Computed values

Compound & Symmetry & Functional & Remark & Result \\
\hline
YAlN$_2$ (yttrium aluminum nitride) & No. 10 & PBEsol & doubtful & one-third of the trace of the high-frequency dielectric tensor 8.245; directionally averaged long-wavelength refractive index 2.871 \\
CaCd$_2$Al$_2$Se$_6$ (calcium cadmium aluminum selenide) & No. 1 & r2SCAN+D3(BJ) & - & one-third of the trace of the high-frequency dielectric tensor 5.154; directionally averaged long-wavelength refractive index 2.270 \\
Sn$_2$Pb$_4$SiO$_8$ & No. 119 & SOGGA11 & - & one-third of the trace of the high-frequency dielectric tensor 5.255; directionally averaged long-wavelength refractive index 2.292; n$_e$ − n$_o$ -0.066 \\
K2Ti2O5 & C2/m & r2SCAN & - & one-third of the trace of the high-frequency dielectric tensor 3.346; directionally averaged long-wavelength refractive index 1.829 \\